According to DFT-PBEsol, neutral antisite Ga on the Ta sublattice in Ga₂MnTa (space group #123) (32-atom supercell) has a density of states within about 0.4 eV of the Fermi level of 0.510 states/eV per atom, a spin polarisation near the Fermi level of -9.77 % and a largest spin moment on one atom of 2.789 μB. According to r2SCAN+D3(BJ)-ATM, neutral antisite Zr on the In sublattice in InZr₃N₂ (space group #194) (36-atom supercell) has a density of states within about 0.4 eV of the Fermi level of 0.438 states/eV per atom. At the DFT-r2SCAN level, a Bi-on-Nb substitution in NbB₂ (space group #164) (1 out of 18) shows a density of states within about 0.4 eV of the Fermi level of 0.332 states/eV per atom. At the DFT-HSE06 level, Fe substituting for Pt (site 5 of 7) in Pt7Ag5 (space group Cm) (1 in 21) shows a density of states within about 0.4 eV of the Fermi level of 0.465 states/eV per atom, a spin polarisation near the Fermi level of -24.35 % and a largest spin moment on one atom of 3.792 μB.